Computed values

Within DFT-PBEsol, BiRb$_2$OF$_5$ [I4mm, tetragonal] is found to have a ΔE$_f$ of -2.15 eV/atom. Within DFT-r2SCAN, ordered Ta$_{2.5}$Nb$_{0.5}$Ru [I4/mmm, tetragonal] is found to have a ΔE$_f$ of -0.30 eV/atom. Within DFT (LDA), Sc2NbAlC [P4/mmm] is found to have a ΔE$_f$ of -0.50 eV/atom. Al$_4$AsSe$_3$ [I4/mmm, tetragonal] was studied in DFT (LDA), where its ΔE$_f$ equals -0.49 eV/atom.